Simulation summary

* a 6-layer stack of MoS2 in AbA BcB CaC BcB CaC AbA stacking, sites lettered from the bottom, anions in capitals: rev-vdW-DF2 with spin-orbit coupling (remark: not checked against measurements) share of the conduction band minimum on layer 5 from the bottom 10 %, share of the conduction band minimum on layer 6 from the bottom 2 %
* 6-layer WS2 (stacking AbA/CaC/AbA/CaC/AbA/BcB), stacking listed bottom to top, anions in uppercase: r2SCAN+rVV10 (remark: not checked against measurements) share of the conduction band minimum on layer 5 from the bottom 14 %, share of the conduction band minimum on layer 6 from the bottom 3 %